Computed values

Within r²SCAN ΔSCF on r²SCAN+rVV10 geometries, an O atom (in C5HF6O2, which has no bond to the surface; bonded to C; accepting an H bond from O; one of 2 alike) of reacted hexafluoroacetylacetone (enol) (split into C5HF6O2 (with no bond to the surface) and H (on O)) on hydroxyl-covered (0001) face of alpha-Al$_{2}$O$_{3}$ bearing 15.3 bridged OH groups per square nanometre (surface concentration Γ = 0.73 nm⁻²) (remark: not checked against measurements; other products may be lower) is found to have a core-level O 1s binding-energy shift (relative to O bonded to C in gaseous Hhfac) of -3.07 eV, an initial-state part of the O 1s shift (relative to O bonded to C in gaseous Hhfac) of -2.07 eV and a final-state (screening) part of the O 1s shift (relative to O bonded to C in gaseous Hhfac) of -1.00 eV. An O atom (bonded to 1 H at 1.01 Å, 1 Zn at 2.02 Å and 2 In at 2.12 to 2.41 Å; bonded to the added H; 6.6 Å into the amorphous In3GaZn2O8 from the interface) at Sn on In's site with added H (charge +2; 7.1 Å into the amorphous In3GaZn2O8 from the interface) in a stack of amorphous In$_{3}$GaZn$_{2}$O$_{8}$ capped with amorphous Al$_{2}$O$_{3}$ was studied in r²SCAN ΔSCF on HSE06 geometries (remark: atoms' shifts narrowly missed their lab check; one small model of the interface), where its core-level O 1s binding-energy shift (relative to the mean line inside the amorphous In3GaZn2O8 without the defect) equals 1.94 eV. Within PBEsol ΔSCF on r²SCAN geometries, an O atom (bonded to 1 Ti at 2.08 Å and 3 Hf at 2.19 to 2.25 Å; 2.8 Å from the defect's centre; 2.1 Å into the monoclinic HfO2(010) from the electrode's outer plane) at an O vacancy (2.0 Å into the monoclinic HfO2(010) from the electrode's outer plane) in a stack of m-HfO$_{2}$(010) with TiN(001) top and bottom electrodes and 3.7 additional O atoms per nm² (remark: atoms' shifts narrowly missed their lab check; one small model of the interface; includes a wider rearrangement of the stack; atoms move off their sites; the defect has rebonded away from its first site; the shift's zero is unsure by a few tenths of an eV) is found to have a core-level O 1s binding-energy shift (relative to the mean line 3 to 5.5 Å from the metal in the monoclinic HfO2(010) without the defect) of -0.14 eV, an initial-state part of the O 1s shift (relative to the mean line 3 to 5.5 Å from the metal in the monoclinic HfO2(010) without the defect) of 0.25 eV and a final-state (screening) part of the O 1s shift (relative to the mean line 3 to 5.5 Å from the metal in the monoclinic HfO2(010) without the defect) of -0.39 eV. An O atom (neighbours Zn at 1.95 Å (which has 4 O), In at 2.09 Å (6 O), In at 2.16 Å (6 O), In at 2.26 Å (6 O)) in amorphous InGaZnO_x (In/Ga/Zn molar ratio 2/1/2) (quenched sample no. 2, free of defects) was studied in HSE06 ΔSCF on r²SCAN geometries (remark: not checked against measurements; a learned potential made the glass), where its core-level O 1s binding-energy shift (relative to its element's mean in the defect-free film) equals -0.05 eV. Within PBEsol ΔSCF on HSE06 geometries, an O atom (bonded to 2 Si at 1.60 to 1.64 Å with an angle of 152°; 3.3 Å from the defect's centre; 1.0 Å into the amorphous SiO2 from the Si/SiO2 interface at the channel's upper face) at a Si dangling bond (backed by three Si) (charge 0; spin moment 1 μB; 0.7 Å into the Si from the Si/SiO2 interface at the channel's upper face) in a stack of Si(001) channel with Al-doped HfO$_{2}$/SiO$_{2}$ as gate dielectric (remark: atoms' shifts narrowly missed their lab check; one small model of the interface; the mean of any spin-split line) is found to have a core-level O 1s binding-energy shift (relative to the mean line inside the amorphous SiO2 on the channel's upper face without the defect) of -0.70 eV. Within HSE06 ΔSCF on r²SCAN geometries, an O atom (neighbours Zn at 1.83 Å (which has 4 O), Zn at 1.91 Å (4 O), Zn at 1.92 Å (4 O)) in amorphous InGaZnO_x (In/Ga/Zn molar ratio 1/1/2) (quenched sample no. 1, free of defects) (remark: not checked against measurements; a learned potential made the glass) is found to have a core-level O 1s binding-energy shift (relative to its element's mean in the defect-free film) of -0.76 eV. Within LAK ΔSCF on r²SCAN geometries, an O atom (neighbours Ga at 1.84 Å (which has 4 O), Ga at 1.86 Å (5 O), In at 2.40 Å (6 O); 2.36 Å from the defect) at interstitial H (charge -1; as H on metal; nearest metals Ga at 1.5 Å, Ga at 2.2 Å, Ga at 2.8 Å, Ga at 3.1 Å and Ga at 3.7 Å) in amorphous indium-gallium oxide (1:2 In:Ga) (remark: not checked against measurements; a learned potential made the glass; usually not the lowest form at this charge; includes a lasting rearrangement of the glass; without the cell's charged background, about 0.2 eV higher per unit of positive charge) is found to have a core-level O 1s binding-energy shift (relative to its element's mean in the defect-free film) of -0.49 eV. Within r²SCAN ΔSCF, the vacancy–Cl complex (V$_{\mathrm{O}}$–Cl$_{\mathrm{O}}$) in Cu$_{2}$O (Pn$\bar{3}$m, #224) (charge -1, atom: O with 4 Cu at 1.82 to 1.90 Å, 4.2 Å from the defect) (remark: such values missed their lab check) is found to have a core-level O 1s binding-energy shift (relative to the perfect crystal) of -1.06 eV, an initial-state part of the O 1s shift (relative to the perfect crystal) of -0.80 eV and a final-state (screening) part of the O 1s shift (relative to the perfect crystal) of -0.26 eV. Within r²SCAN ΔSCF, Si on Zr's site next to a vacancy of O in monoclinic ZrO2 (P21/c) (charge +2, on the O site with 4 Zr at 2.15 to 2.27 Å and the O site with 3 Zr at 2.05 to 2.16 Å, atom: O with 1 Si at 1.70 Å and 2 Zr at 2.17 to 2.69 Å, part of the defect) (remark: such values missed their lab check) is found to have a core-level O 1s binding-energy shift (relative to the mean over O's sites in the perfect crystal) of 1.19 eV, an initial-state part of the O 1s shift (relative to the mean over O's sites in the perfect crystal) of 0.93 eV and a final-state (screening) part of the O 1s shift (relative to the mean over O's sites in the perfect crystal) of 0.26 eV. N incorporated on the O sublattice (N$_{\mathrm{O}}$) in hexagonal GeO$_{2}$ (charge -1, atom: O with 2 Ge at 1.73 to 1.80 Å, 3.0 Å from the defect) was studied in HSE06 ΔSCF on r²SCAN geometries (remark: such values missed their lab check), where its core-level O 1s binding-energy shift (relative to the perfect crystal) equals -1.13 eV. An O atom (of a hydroxyl; neighbours Ga at 1.82 Å (which has 4 O), In at 2.24 Å (6 O); H at 1.006 Å; 1.01 Å from the defect) at interstitial H (charge -1; as a hydroxyl; nearest metals Ga at 2.4 Å, In at 2.5 Å, In at 2.6 Å, In at 2.8 Å and Ga at 3.0 Å) in a-InGaZnO$_{4}$ (low density, 4.75 g/cc) was studied in r²SCAN ΔSCF (remark: a learned potential made the glass; it may ionize in a larger cell; metals trap two of the electrons, and in HSE06 such forms are almost never as stable as charge +1; without the cell's charged background, about 0.2 eV higher per unit of positive charge), where its core-level O 1s binding-energy shift (relative to its element's mean in the defect-free film) equals 0.81 eV. Within HSE06 ΔSCF on r²SCAN geometries, an O atom (of a hydroxyl; neighbours Zn at 2.02 Å (which has 4 O), In at 2.30 Å (5 O), In at 2.55 Å (6 O); H at 0.975 Å; 0.97 Å from the defect) at interstitial H (charge -1; as a hydroxyl; nearest metals Zn at 2.6 Å, In at 2.6 Å, Zn at 3.0 Å, In at 3.0 Å and In at 3.2 Å) in amorphous InGaZnO_x (In/Ga/Zn molar ratio 5/1/3) (remark: a learned potential made the glass; it may ionize in a larger cell; metals trap two of the electrons, and in HSE06 such forms are almost never as stable as charge +1; includes a lasting rearrangement of the glass; without the cell's charged background, about 0.2 eV higher per unit of positive charge) is found to have a core-level O 1s binding-energy shift (relative to its element's mean in the defect-free film) of 0.59 eV. Ti incorporated on the Sn sublattice (Ti$_{\mathrm{Sn}}$) in rutile SnO$_{2}$ (charge 0, atom: O with 1 Ti at 2.00 Å and 2 Sn at 2.08 Å, 2.0 Å from the defect) was studied in PBEsol ΔSCF on r²SCAN geometries (remark: such values missed their lab check), where its core-level O 1s binding-energy shift (relative to the perfect crystal) equals -0.30 eV. Within PBEsol ΔSCF on HSE06 geometries, an O atom (bonded to 1 Si at 1.61 Å and 1 Hf at 2.14 Å with an angle of 125°; 0.7 Å into the amorphous SiO2 from the interface) in a stack of o-HfO$_{2}$(100) on a-SiO$_{2}$ (remark: atoms' shifts narrowly missed their lab check; one small model of the interface; includes this model's interface dipole) is found to have a core-level O 1s binding-energy shift (relative to the mean line inside the orthorhombic HfO2) of -0.33 eV, an initial-state part of the O 1s shift (relative to the mean line inside the orthorhombic HfO2) of -0.92 eV and a final-state (screening) part of the O 1s shift (relative to the mean line inside the orthorhombic HfO2) of 0.59 eV. Within HSE06 ΔSCF on r²SCAN geometries, the O–Ge complex (O$_{\mathrm{i}}$–Ge$_{\mathrm{Si}}$) in α-quartz SiO$_{2}$ (charge -2, atom: O with 1 Si at 1.67 Å and 1 Ge at 1.86 Å, part of the defect) (remark: such values missed their lab check) is found to have a core-level O 1s binding-energy shift (relative to the perfect crystal) of -4.55 eV. An O atom (in ClMoO2; bonded to Mo) of reacted MoO2Cl2 (split into ClMoO2 (on Co) and Cl (on Co)) on bare Co(0001) (coverage 1.19 per nm²) was studied in RPBE ΔSCF on r²SCAN+rVV10 geometries (remark: not checked against measurements; other products may be lower), where its core-level O 1s binding-energy shift (relative to O bonded to Mo in gaseous MoO2Cl2, after adding the adsorbate-free surface's work function) equals -3.64 eV. An O atom (bonded to 2 Si at 1.62 to 1.66 Å with an angle of 135°; 0.2 Å into the amorphous SiO2 from the interface) in a stack of nitrogen-containing SiO$_{2}$ on the (110) surface of silicon was studied in PBEsol ΔSCF on HSE06 geometries (remark: atoms' shifts narrowly missed their lab check; one small model of the interface), where its core-level O 1s binding-energy shift (relative to the mean line inside the amorphous SiO2) equals -1.00 eV, its initial-state part of the O 1s shift (relative to the mean line inside the amorphous SiO2) equals 0.10 eV and its final-state (screening) part of the O 1s shift (relative to the mean line inside the amorphous SiO2) equals -1.10 eV. An O atom (bonded to 2 Al at 1.69 to 1.73 Å with an angle of 120°; 3.4 Å from the defect's centre; 4.9 Å into the amorphous Al2O3 from the interface at the Ga face (0001) of Al0.25Ga0.75N) at an O vacancy (charge 0; 3.9 Å into the amorphous Al2O3 from the interface at the N face (000-1) of Al0.25Ga0.75N) in a stack of Al2O3 on Al0.25Ga0.75N(0001) was studied in PBEsol ΔSCF on HSE06 geometries (remark: atoms' shifts narrowly missed their lab check; one small model of the interface; the glass has partly ordered), where its core-level O 1s binding-energy shift (relative to the mean line inside the amorphous Al2O3 without the defect) equals -1.32 eV, its initial-state part of the O 1s shift (relative to the mean line inside the amorphous Al2O3 without the defect) equals -1.20 eV and its final-state (screening) part of the O 1s shift (relative to the mean line inside the amorphous Al2O3 without the defect) equals -0.12 eV. Within r²SCAN ΔSCF, an O atom (neighbours Ga at 1.81 Å (which has 4 O), Zn at 2.03 Å (4 O), In at 2.04 Å (6 O); 2.33 Å from the defect) at interstitial H (charge -1; as H on metal; nearest metals Zn at 1.6 Å, Zn at 2.0 Å, Ga at 2.5 Å, In at 3.2 Å and In at 3.2 Å) in amorphous InGaZnO_x (In/Ga/Zn molar ratio 4/2/3) (remark: not checked against measurements; a learned potential made the glass; usually not the lowest form at this charge; without the cell's charged background, about 0.2 eV higher per unit of positive charge) is found to have a core-level O 1s binding-energy shift (relative to its element's mean in the defect-free film) of -0.29 eV. Within r²SCAN ΔSCF, an O atom (of a hydroxyl; neighbours Ga at 1.92 Å (which has 4 O), Zn at 1.98 Å (4 O); H at 0.969 Å; 0.97 Å from the defect) at interstitial H (charge -1; as a hydroxyl; nearest metals Ga at 2.3 Å, Zn at 2.4 Å, Ga at 2.7 Å, Ga at 2.8 Å and Zn at 2.9 Å) in amorphous gallium-zinc oxide (1:2 Ga:Zn) (remark: a learned potential made the glass; metals trap two of the electrons, and in HSE06 such forms are almost never as stable as charge +1; without the cell's charged background, about 0.2 eV higher per unit of positive charge) is found to have a core-level O 1s binding-energy shift (relative to its element's mean in the defect-free film) of 1.58 eV. A vacancy of Ga in β-Ga2O3 (C2/m) (charge -3, on the Ga site with 4 O at 1.84 to 1.87 Å, atom: O with 3 Ga at 1.89 to 1.94 Å, 2.0 Å from the defect) was studied in HSE06 ΔSCF on r²SCAN geometries (remark: such values missed their lab check), where its core-level O 1s binding-energy shift (relative to the same site in the perfect crystal) equals -2.18 eV and its core-level O 1s binding-energy shift (relative to the mean over O's sites in the perfect crystal) equals -2.08 eV. A random atom in amorphous InGaZnO_x (In/Ga/Zn molar ratio 3/1/2) (in the absence of defects) was studied in HSE06 ΔSCF on r²SCAN geometries (remark: not checked against measurements; a learned potential made the glass), where its core-level O 1s binding-energy shift (relative to its element's mean in the defect-free film, mean over 56 sites) equals -0.06 eV, its core-level O 1s binding-energy shift (relative to its element's mean in the defect-free film, lowest of 56 sites) equals -0.82 eV, its core-level O 1s binding-energy shift (relative to its element's mean in the defect-free film, highest of 56 sites) equals 0.90 eV, its scatter (1σ) of the core-level O 1s binding-energy shift (over 56 sites) equals 0.38 eV, its core-level O 1s binding-energy shift (relative to its element's mean in the defect-free film, mean over the 3 sites where it's bonded to 2 In and 1 Ga) equals -0.07 eV and its core-level O 1s binding-energy shift (relative to its element's mean in the defect-free film, mean over the 4 sites where it's bonded to 2 In, 1 Ga and 1 Zn) equals 0.05 eV. An O atom (neighbours Zn at 1.96 Å (which has 4 O), In at 2.12 Å (5 O), In at 2.13 Å (5 O), In at 2.23 Å (5 O); 3.53 Å from the defect) at an O vacancy (charge +2; the missing O was bonded to 4 In; nearest metals In at 1.8 Å, In at 2.3 Å, In at 2.7 Å, In at 2.7 Å and In at 3.4 Å) in amorphous indium-zinc oxide (1:1 In:Zn) was studied in LAK ΔSCF on r²SCAN geometries (remark: not checked against measurements; a learned potential made the glass; the structure isn't a minimum in HSE06; includes a lasting rearrangement of the glass; without the cell's charged background, about 0.2 eV higher per unit of positive charge), where its core-level O 1s binding-energy shift (relative to its element's mean in the defect-free film) equals 0.40 eV. An O atom (bonded to 4 Al at 1.87 to 2.01 Å; 3.8 Å into the amorphous Al2O3 from the electrode's outer plane) in a stack of a-Al$_{2}$O$_{3}$ between two TaN(001) contacts (4.8 extra O/nm²) was studied in LAK ΔSCF on r²SCAN geometries (remark: atoms' shifts narrowly missed their lab check; one small model of the interface; the stack has a lower, rebuilt form; the shift's zero is unsure by a few tenths of an eV), where its core-level O 1s binding-energy shift (relative to the mean line 3 to 5.5 Å from the metal in the amorphous Al2O3) equals 1.45 eV.